compound, system, theory, remark, shortest Ag-Ag distance within the cluster [Å], shortest distance to a surface O atom [Å], net Bader charge on the cluster [e], net Hirshfeld spin moment on the cluster [μB], adhesion energy against the free cluster frozen in this shape (positive if bound) [eV]
2-atom Ag nanocluster on the (101) face of α-cristobalite SiO2 carrying 2.4 Me3SiO groups/nm² and 2.4 OH groups/nm², energetically preferred 3D or upright adsorption geometry, r2SCAN+rVV10, an atom lies within the surface, 2.54, 2.37, 0.10, 0.0, 0.98